{"formula": "AuLiCu2", "sg": "P4/mmm", "xc": "HSE06", "softest optical mode frequency at q = 0 (negative if unstable) [cm^-1]": 123.9}
{"formula": "AcKSe2", "sg": "R-3m", "case": "in the AcTlSe2 lattice", "xc": "r2SCAN", "softest optical mode frequency at q = 0 (negative if unstable) [cm^-1]": 85.53, "average high-frequency dielectric constant": 4.493, "long-wavelength index of refraction (isotropic average)": 2.120, "Δn (n_e − n_o)": -0.236}
{"formula": "SnSi3", "sg": "P-3m1", "xc": "r2SCAN", "softest optical mode frequency at q = 0 (negative if unstable) [cm^-1]": 51.24}
{"formula": "TiNbAs", "sg": "P4/nmm", "xc": "PBEsol", "softest optical mode frequency at q = 0 (negative if unstable) [cm^-1]": 113.6}
{"formula": "Nb5Fe", "sg": "P4/mmm", "xc": "SevenNet-l3i5 (machine-learned potential)", "softest optical mode frequency at q = 0 (negative if unstable) [cm^-1]": 53.99}
{"formula": "LuAl2Si2", "sg": "P-3m1", "case": "ε_biax = +1.6% in the (0001) plane, all other strains zero", "xc": "PBEsol", "softest optical mode frequency at q = 0 (negative if unstable) [cm^-1]": 147.2}
{"formula": "Mg3MoP4", "sg": "Pmn21", "case": "-0.5% uniaxial strain along [100]", "xc": "HSE06", "softest optical mode frequency at q = 0 (negative if unstable) [cm^-1]": 58.39}
{"formula": "Pd2CoAu", "sg": "P4/mmm", "xc": "r2SCAN", "softest optical mode frequency at q = 0 (negative if unstable) [cm^-1]": 74.47}